First-principles data

tetragonal NbSbP2O10 (P4mm, #99)
functional: PBEsol
mean high-frequency relative permittivity: 4.083
static refractive index n(0) averaged over directions: 2.021
birefringence Δn (ne − no): 0.004

orthorhombic ZnBeSe2 (Pmn21, #31)
functional: r²SCAN+D3(BJ)-ATM
mean high-frequency relative permittivity: 5.992
static refractive index n(0) averaged over directions: 2.448

rhombohedral MgCd4S4Se (R3m, #160), (11-20)-plane biaxial strain: +2.4%
functional: r²SCAN
remark: doubtful
mean high-frequency relative permittivity: 5.327
static refractive index n(0) averaged over directions: 2.308

monoclinic PbZrO3 (lead zirconium oxide) (P21/m, #11)
functional: PBEsol
mean high-frequency relative permittivity: 6.463
static refractive index n(0) averaged over directions: 2.542
measured: PbZrO3 (Pbam): electronic permittivity 4.8, refractive index 2.18 (at 589 nm, middle principal value)

KNaIn2IBr3 (Pm)
functional: PBEsol
mean high-frequency relative permittivity: 4.249
static refractive index n(0) averaged over directions: 2.061

Cd2Pb2SSe3 (P3m1)
functional: PBEsol
mean high-frequency relative permittivity: 8.124
static refractive index n(0) averaged over directions: 2.850

triclinic In2Zn2MgSe6 (P1, #1)
functional: PBEsol
remark: doubtful
mean high-frequency relative permittivity: 7.352
static refractive index n(0) averaged over directions: 2.712

monoclinic Rb2Cs4OTe2 (C2/m, #12)
functional: PBEsol
mean high-frequency relative permittivity: 4.504
static refractive index n(0) averaged over directions: 2.122

LiIrSe2 (P-3m1), on the lattice of LiIrS2
functional: r²SCAN
remark: doubtful
mean high-frequency relative permittivity: 14.23
static refractive index n(0) averaged over directions: 3.772

Au2ZnSiS2Se2 (C2)
functional: PBEsol
remark: doubtful
mean high-frequency relative permittivity: 9.689
static refractive index n(0) averaged over directions: 3.113

monoclinic BiLaRbKSe4 (P2/m, #10)
functional: r²SCAN+D3(BJ)-ATM
mean high-frequency relative permittivity: 6.130
static refractive index n(0) averaged over directions: 2.476

orthorhombic Ca4AsPF2 (Pmm2, #25)
functional: PBEsol
remark: doubtful
mean high-frequency relative permittivity: 6.717
static refractive index n(0) averaged over directions: 2.592

Cs3RbPd2Te4 (C2)
functional: r²SCAN
remark: doubtful: the k-mesh, or the interpolation on it, may be too coarse
mean high-frequency relative permittivity: 6.512

MgBe2Se3 (Cc)
functional: r²SCAN+D4
mean high-frequency relative permittivity: 5.153
static refractive index n(0) averaged over directions: 2.270

rhombohedral AlIn2Sc2N5 (R3m, #160), under 8 GPa pressure
functional: r²SCAN+D3(BJ)-ATM
mean high-frequency relative permittivity: 7.472
static refractive index n(0) averaged over directions: 2.733
birefringence Δn (ne − no): -0.034

Li4HF3 (Pm-3m)
functional: PBEsol+D3(BJ)
mean high-frequency relative permittivity: 2.368
static refractive index n(0) averaged over directions: 1.539
birefringence Δn (ne − no): 0.000

Be4SO3 (Amm2)
functional: HLE16
mean high-frequency relative permittivity: 3.377
static refractive index n(0) averaged over directions: 1.838

rhombohedral SnTiZn2O6 (R3, #146)
functional: AM05
mean high-frequency relative permittivity: 5.314
static refractive index n(0) averaged over directions: 2.305
birefringence Δn (ne − no): -0.181

triclinic ScRbGeBr3Cl3 (P1, #1)
functional: r²SCAN
mean high-frequency relative permittivity: 3.280
static refractive index n(0) averaged over directions: 1.811

monoclinic YSbS3 (P21/m, #11)
functional: PBEsol
remark: doubtful
mean high-frequency relative permittivity: 11.18
static refractive index n(0) averaged over directions: 3.344

rhombohedral Hf3Si4C7 (R3m, #160)
functional: PBEsol
remark: doubtful
mean high-frequency relative permittivity: 12.69
static refractive index n(0) averaged over directions: 3.562

orthorhombic Li2RbCsI4 (Imm2, #44)
functional: PBEsol
mean high-frequency relative permittivity: 3.213
static refractive index n(0) averaged over directions: 1.792

BaSrI3Cl (R3m)
functional: PBEsol
mean high-frequency relative permittivity: 3.756
static refractive index n(0) averaged over directions: 1.938
birefringence Δn (ne − no): -0.007

trigonal Rb2K2SeSO6 (P3m1, #156)
functional: PBEsol
mean high-frequency relative permittivity: 2.601
static refractive index n(0) averaged over directions: 1.613
birefringence Δn (ne − no): -0.040